Simulation summary

| Crystal | System | Theory | Remark | Net s spin on the atom (in its PAW sphere) [electrons] | Net p spin on the atom (in its PAW sphere) [electrons] | Net d spin on the atom (in its PAW sphere) [electrons] |
|---|---|---|---|---|---|---|
| amorphous InGaZnO4 with a low mass density of 4.75 g cm⁻³ | In atom (neighbours O at 2.10, 2.10, 2.10, 2.21 and 2.35 Å; H at 2.28 Å; nearest metal Ga at 2.96 Å; 2.28 Å from the defect) at an O vacancy holding two H (charge +1; as two H on metals; the missing O was bonded to 2 In and 1 Ga; nearest metals Ga at 1.7 Å, In at 2.0 Å, In at 2.4 Å, Ga at 3.3 Å and Zn at 3.9 Å) | LAK on r2SCAN geometries | a learned potential made the glass; the structure isn't a minimum in HSE06; this form is never the stable one in HSE06 | -0.006 | -0.003 | 0.003 |